DFT results

We ran transition-state theory with Eckart tunneling on r2SCAN-D4//ωB97X-D3(BJ) on the protolytic ligand substitution of MoI4(g) with HN(CH3)2(g) that produces Mo(N(CH3)2)I3(g) and releases HI(g) (remark: the same calculation in ωB97M-V missed its lab check on rates) and found that its log10 k at 100 °C (high-pressure limit, k in cm³ molecule⁻¹ s⁻¹) is -16.4, its log10 k at 200 °C (high-pressure limit, k in cm³ molecule⁻¹ s⁻¹) is -15.8, its log10 k at 300 °C (high-pressure limit, k in cm³ molecule⁻¹ s⁻¹) is -15.4 and its log10 k at 400 °C (high-pressure limit, k in cm³ molecule⁻¹ s⁻¹) is -15.1.
We ran rev-vdW-DF2 on OOH* → OH* + O* on Pt(111) (remark: this method missed its lab check; no saddle was found on the path) and found that its Ea along the proposed path (from the adsorbed reactant) is 0.00 eV.
We ran r2SCAN with HSE06 band edges + a polaron self-interaction correction on tellurium at the sulfur position (Te_{S}) in zinc-blende SZn (space group F-43m) (remark: may be too deep; the host's gap may be too narrow) and found that its (+/0) thermodynamic transition level above the valence band edge is 0.25 eV and its (+/0) thermodynamic transition level below the conduction band edge is 3.13 eV.
When MoOCl3 adsorbed on NH-precovered Mo(110) with 10.7 NH per nm² (1.12 nm² of surface per periodic cell) is calculated with rev-vdW-DF2 (remark: the layer rearranges into a higher form than its reference, and a lower one may exist; it may split as it lands), the net QTAIM charge on the adsorbate is -1.73 e, the change in work function due to adsorption is 1.29 eV and the harmonic ν_max of the adsorbate is 533 cm^-1.
We ran B3LYP-D4/C-PCM on the cleavage of the Ga–N bond by HF in water for the GaCl2(H2O)-NHGa(OH)2(H2O) cluster model of GaN (plus 3 explicit H2O, etchant conc. 1 M, route beginning with attachment of the incoming group to the metal) (remark: this method missed its lab check; the metal has fewer neighbors than in many solids, so may react far more easily than its film; the metal may hold too few waters; ωB97M-V's barriers on metals are below measured ones; forms with a further bridge, which can be much lower, were left out) and found that its ΔG(lower → upper point) at T = 25 °C using the barrier-determining pair from ωB97M-V is 62.5 kJ/mol.
We ran r2SCAN+rVV10 on OH adsorbed on Br-terminated Si(100)-(2×1) with one Br per dimer atom (intact molecule, surface coverage 0.85 nm^-2) (remark: a bond of the surface opens) and found that its net atoms-in-molecules (Bader) charge on the adsorbate is -0.86 e, its adsorption-induced change in vacuum level, ΔE_vac is -0.16 eV and its unsigned net spin moment of the adsorbate by Hirshfeld population analysis is 0.00 μB.
When nickel at the hafnium position (Ni_{Hf}) in zircon-type HfO4Si (charge -2, spin 1, about C2v symmetry, nucleus: Ni with 6 O at 2.07 to 2.20 Å, part of the defect and with the most spin) is calculated with HSE (remark: transition-metal guests' couplings missed their lab check; the orbital term is left out, and may be large), the b(⁶¹Ni) (A∥ = a_iso + 2b) is 4.92 MHz.
We ran HSE06 on r2SCAN geometries on the O atom (of those within 4 Å) whose 1s level changes most at interstitial H (charge -1) in amorphous In-Ga-Zn-O (In:Ga:Zn = 1:4:1) (remark: such values missed their lab check; a learned potential made the glass; some sites include a lasting rearrangement of the glass; most sites probably have a lower form) and found that its 32-site mean of the magnitude of C_Q = eQV_zz/h for O-17 is 4.64 MHz, its 32-site minimum of the magnitude of C_Q = eQV_zz/h for O-17 is 1.94 MHz, its maximum absolute nuclear quadrupole coupling constant C_Q of oxygen-17 among 32 sites is 6.52 MHz, its 1σ scatter of absolute ¹⁷O C_Q values over 32 sites is 1.22 MHz, its average magnitude of C_Q = e²qQ/h for ¹⁷O over the 6 sites with a bonding environment of 2 Ga and 1 Zn is 5.29 MHz and its ⟨abs(C_Q)⟩ of ¹⁷O over 4 sites bonded to 3 Ga is 5.30 MHz.